| Crystal | Symmetry | Case | Functional | Remark | Specific surface energy [J/m2] |
|---|---|---|---|---|---|
| beta-ZrSi | Cmcm | (010) surface, 19.8 Å film | LDA | doubtful: it includes the strain energy of another functional's geometry | 2.39 |
| layered hexagonal AlN | P63/mmc, #194 | (11-20)-oriented surface, d_slab = 8.3 Å | PBE | - | 1.99 |
| IrNiSi2 | Pmm2 | (110) surface, 6.7 Å film | RPBE | doubtful: it includes the strain energy of another functional's geometry | 1.06 |
| tantalum vanadium carbide Ta2VC3 | Immm, #71 | (010)-oriented surface, d_slab = 6.5 Å | PET-OMAD-S (machine-learned potential) | - | 1.52 |
| ordered PbS0.5Se0.5 | R-3m, #166 | (11-20)-oriented surface, d_slab = 6.5 Å | PBE | - | 0.52 |
| ordered In0.5Ga0.5As0.5Sb0.5 | P3m1, #156 | (11-20)-oriented surface, d_slab = 6.4 Å | PBE+D3 | doubtful: it includes the strain energy of another functional's geometry | 0.45 |
| silver copper sulfide AgCuS | Cmcm, #63 | (100)-oriented surface, d_slab = 7.8 Å | SevenNet-0 (machine-learned potential) | - | 0.14 |
| lutetium copper sulfide LuCuS2 | P3m1, #156 | (11-20)-oriented surface, d_slab = 7.6 Å | PBE+D3(BJ) | doubtful: it includes the strain energy of another functional's geometry | 0.99 |
| scandium indium nitride Sc2InN3 | Immm, #71 | (001)-oriented surface, d_slab = 19.2 Å | PET-OMAD-S (machine-learned potential) | - | 2.71 |
| intermetallic LiMg2Sn | Cm, #8 | (010)-oriented surface, d_slab = 6.7 Å | PBE | doubtful: it includes the strain energy of another functional's geometry | 0.39 |
| ordered Hf0.5Ti0.5Si | Pmn21, #31 | (100)-oriented surface, d_slab = 7.4 Å | PET-OMat-S (machine-learned potential) | - | 1.85 |
| InGaN2 | P3m1 | (11-20) surface, 5.0 Å film | MACE-MPA-0 (machine-learned potential) | - | 1.29 |